Simulation summary

With r2SCAN+rVV10, we obtain for a 180°-twisted (antiparallel) ZrSe2 bilayer whose stacking slides from AbC AcB to AbC BaC (P⊥ = 8 GPa, sites bottom → top, anions uppercase) (remark: not checked against measurements) a shear domain wall energy γDW from the Frenkel-Kontorova model of 1.365 eV/nm, a tensile domain wall energy (Frenkel-Kontorova model) of 2.144 eV/nm and a tensile domain-wall width w from the Frenkel-Kontorova (FK) model of 3.35 nm. With r2SCAN+rVV10, we obtain for a parallel-aligned MoS2 bilayer undergoing in-plane interlayer translation from AbA BcB to AbA CaC registry (P⊥ = 8 GPa, sites bottom → top, anions uppercase) (remark: not checked against measurements) a shear domain wall energy γDW from the Frenkel-Kontorova model of 1.777 eV/nm, a tensile domain wall energy (Frenkel-Kontorova model) of 2.902 eV/nm and a tensile domain-wall width w from the Frenkel-Kontorova (FK) model of 3.44 nm.